DFT results

When a free-standing [110] NW (diameter 0.8 nm) of hafnium nitride (HfN) [Fm-3m, no. 225] (periodic Hf7N7 cell of 14 atoms, competing spin-polarized solution, site moments reaching 0.37 μ_B and adding up to 0.41 μ_B per cell) is calculated with RPBE on rescaled r2SCAN geometries, the ΔE per 14-atom cell with respect to the magnetic configuration with moments of up to 0.42 μB totalling 0.27 μB is 0.014 eV.